Relaxed structures from a DFT study of interstitial Ta at the ⟨100⟩ edge dislocation in Ta (Im-3m)

They can include metastable forms and reference structures, such as a clean host or a free molecule. Learned potentials proposed many of the starting structures, and made any amorphous part.

The defect in the perfect supercell (Ta253), relaxed in PBEsol with the first 40 atoms held:
253
Lattice="22.9729 0 0 11.4865 20.8855 0 0 0 9.2825" pbc="T T T"
Ta 9.846 4.641 0
Ta 8.205 6.962 0
Ta 11.487 6.962 0
Ta 6.564 9.283 0
Ta 9.846 9.283 0
Ta 13.127 9.283 0
Ta 18.05 11.603 0
Ta 21.332 11.603 0
Ta 24.614 11.603 0
Ta 19.691 13.924 0
Ta 22.973 13.924 0
Ta 21.332 16.244 0
Ta 9.846 6.962 2.321
Ta 8.205 9.283 2.321
Ta 11.487 9.283 2.321
Ta 27.896 9.283 2.321
Ta 16.409 11.603 2.321
Ta 19.691 11.603 2.321
Ta 22.973 11.603 2.321
Ta 21.332 13.924 2.321
Ta 9.846 4.641 4.641
Ta 8.205 6.962 4.641
Ta 11.487 6.962 4.641
Ta 6.564 9.283 4.641
Ta 9.846 9.283 4.641
Ta 13.127 9.283 4.641
Ta 18.05 11.603 4.641
Ta 21.332 11.603 4.641
Ta 24.614 11.603 4.641
Ta 19.691 13.924 4.641
Ta 22.973 13.924 4.641
Ta 21.332 16.244 4.641
Ta 9.846 6.962 6.962
Ta 8.205 9.283 6.962
Ta 11.487 9.283 6.962
Ta 27.896 9.283 6.962
Ta 16.409 11.603 6.962
Ta 19.691 11.603 6.962
Ta 22.973 11.603 6.962
Ta 21.332 13.924 6.962
Ta 6.58 -0.001 0.019
Ta 4.953 2.34 0.03
Ta 8.21 2.328 0.007
Ta 21.358 2.36 0.048
Ta 3.303 4.661 0.03
Ta 6.574 4.652 0.012
Ta 22.987 4.661 0.015
Ta 4.927 6.974 0.003
Ta 21.333 6.972 0.005
Ta 24.616 6.972 0.005
Ta 22.973 9.288 -0.001
Ta 26.254 9.287 0
Ta 8.205 11.595 0.002
Ta 11.488 11.597 0.004
Ta 14.769 11.598 0.003
Ta 27.898 11.599 0.002
Ta 9.849 13.913 0.01
Ta 13.132 13.913 0.009
Ta 16.416 13.912 0.005
Ta 29.54 13.914 0
Ta 11.506 16.223 0.024
Ta 14.791 16.225 0.032
Ta 18.061 16.234 0.013
Ta 16.44 18.546 0.031
Ta 19.699 18.559 0.006
Ta 3.349 0.002 0.067
Ta 1.708 2.385 0.054
Ta 13.196 18.5 0.062
Ta 32.846 18.524 0.061
Ta 0.332 -0.002 0.496
Ta 17.712 0.003 1.81
Ta 8.209 0 2.328
Ta 11.472 0.001 2.306
Ta 14.705 -0.001 2.256
Ta 6.587 2.336 2.339
Ta 9.84 2.328 2.319
Ta 13.101 2.338 2.293
Ta 16.347 2.386 2.263
Ta 19.668 2.363 2.262
Ta 11.479 4.65 2.312
Ta 4.943 4.66 2.344
Ta 8.211 4.651 2.327
Ta 14.75 4.66 2.292
Ta 18.035 4.663 2.3
Ta 21.335 4.666 2.326
Ta 24.629 4.664 2.344
Ta 6.569 6.972 2.323
Ta 13.124 6.973 2.319
Ta 16.407 6.972 2.313
Ta 19.69 6.973 2.313
Ta 22.971 6.972 2.322
Ta 26.26 6.974 2.327
Ta 14.768 9.288 2.318
Ta 18.049 9.288 2.318
Ta 21.332 9.292 2.32
Ta 24.613 9.288 2.32
Ta 6.565 11.598 2.322
Ta 9.846 11.594 2.325
Ta 13.128 11.598 2.325
Ta 26.256 11.599 2.321
Ta 8.206 13.914 2.318
Ta 11.487 13.912 2.327
Ta 14.774 13.912 2.33
Ta 18.057 13.915 2.324
Ta 24.612 13.914 2.321
Ta 27.896 13.915 2.317
Ta 9.851 16.22 2.331
Ta 13.146 16.222 2.348
Ta 16.431 16.227 2.345
Ta 19.697 16.236 2.327
Ta 22.967 16.236 2.313
Ta 26.238 16.226 2.294
Ta 29.527 16.225 2.309
Ta 24.588 18.547 2.295
Ta 27.835 18.501 2.272
Ta 31.157 18.525 2.275
Ta 18.073 18.551 2.338
Ta 21.329 18.558 2.318
Ta 4.969 0.001 2.36
Ta 21.346 0 2.417
Ta 22.998 2.349 2.371
Ta 3.341 2.368 2.373
Ta 11.515 18.536 2.38
Ta 14.828 18.52 2.376
Ta 1.819 0.001 2.539
Ta 19.049 0.004 3.849
Ta 9.844 0 4.639
Ta 13.095 0.001 4.603
Ta 16.298 0 4.554
Ta 8.213 2.328 4.649
Ta 11.471 2.329 4.628
Ta 14.738 2.35 4.598
Ta 18.006 2.408 4.634
Ta 21.327 2.381 4.596
Ta 13.117 4.653 4.624
Ta 16.389 4.671 4.617
Ta 19.683 4.668 4.634
Ta 4.929 6.973 4.646
Ta 14.765 6.976 4.64
Ta 18.05 6.973 4.638
Ta 21.33 6.971 4.636
Ta 24.614 6.975 4.641
Ta 16.409 9.289 4.637
Ta 19.69 9.288 4.64
Ta 22.973 9.291 4.641
Ta 26.254 9.286 4.642
Ta 8.205 11.598 4.643
Ta 11.488 11.594 4.647
Ta 14.767 11.599 4.645
Ta 27.897 11.598 4.642
Ta 9.847 13.914 4.64
Ta 13.13 13.91 4.645
Ta 16.415 13.913 4.647
Ta 26.254 13.912 4.642
Ta 29.54 13.916 4.643
Ta 24.605 16.234 4.627
Ta 27.878 16.218 4.62
Ta 31.178 16.22 4.643
Ta 26.225 18.538 4.603
Ta 29.5 18.48 4.646
Ta 32.821 18.508 4.609
Ta 19.699 18.558 4.647
Ta 22.958 18.556 4.628
Ta 3.358 0 4.73
Ta 6.584 0.001 4.662
Ta 4.96 2.344 4.675
Ta 1.678 2.352 4.686
Ta 3.298 4.661 4.664
Ta 6.577 4.655 4.655
Ta 22.987 4.668 4.657
Ta 11.504 16.215 4.659
Ta 14.787 16.224 4.667
Ta 18.063 16.232 4.656
Ta 13.168 18.531 4.693
Ta 16.446 18.544 4.676
Ta 0.114 0 4.761
Ta 20.508 0.001 5.794
Ta 17.943 0 6.843
Ta 11.468 -0.001 6.945
Ta 14.694 0 6.872
Ta 13.094 2.341 6.93
Ta 16.374 2.355 6.913
Ta 14.754 4.662 6.939
Ta 18.037 4.671 6.947
Ta 26.243 16.226 6.942
Ta 29.527 16.218 6.95
Ta 24.581 18.542 6.931
Ta 27.863 18.534 6.92
Ta 4.959 0 7.002
Ta 8.209 0.001 6.969
Ta 3.317 2.349 7.003
Ta 6.582 2.333 6.979
Ta 9.84 2.328 6.96
Ta 19.695 2.377 6.999
Ta 23.018 2.407 6.964
Ta 4.936 4.655 6.98
Ta 8.21 4.651 6.968
Ta 11.477 4.652 6.951
Ta 21.337 4.666 6.963
Ta 24.636 4.669 6.987
Ta 6.567 6.97 6.966
Ta 13.124 6.972 6.958
Ta 16.409 6.976 6.96
Ta 19.692 6.972 6.965
Ta 22.972 6.97 6.963
Ta 26.258 6.975 6.963
Ta 14.769 9.287 6.959
Ta 18.049 9.292 6.957
Ta 21.332 9.289 6.961
Ta 24.613 9.288 6.962
Ta 6.565 11.595 6.963
Ta 9.848 11.598 6.965
Ta 13.128 11.596 6.967
Ta 26.256 11.6 6.962
Ta 8.209 13.915 6.969
Ta 11.488 13.913 6.967
Ta 14.774 13.91 6.965
Ta 18.054 13.917 6.965
Ta 24.61 13.914 6.959
Ta 27.898 13.912 6.964
Ta 9.858 16.218 6.973
Ta 13.152 16.215 6.989
Ta 16.424 16.23 6.982
Ta 19.696 16.235 6.968
Ta 22.963 16.233 6.952
Ta 11.539 18.477 6.976
Ta 14.804 18.535 7.008
Ta 31.189 18.506 7.012
Ta 18.07 18.554 6.979
Ta 21.325 18.557 6.959
Ta 1.756 0.001 7.051
Ta 33.455 20.881 7.738
Ta 16.228 0 9.057
Ta 13.085 -0.001 9.246
Ta 19.686 0 9.191
Ta 14.712 2.366 9.229
Ta 18.027 2.35 9.225
Ta 26.199 18.518 9.233
Ta 29.517 18.538 9.234
Ta 9.843 0.001 9.28
Ta 11.468 2.332 9.269
Ta 13.111 4.655 9.261
Ta 16.394 4.664 9.258
Ta 19.69 4.667 9.275
Ta 14.764 6.973 9.275
Ta 18.051 6.973 9.278
Ta 16.41 9.288 9.28
Ta 19.691 9.292 9.279
Ta 26.252 13.913 9.278
Ta 24.598 16.229 9.262
Ta 27.884 16.223 9.262
Ta 31.178 16.22 9.28
Ta 22.954 18.553 9.269
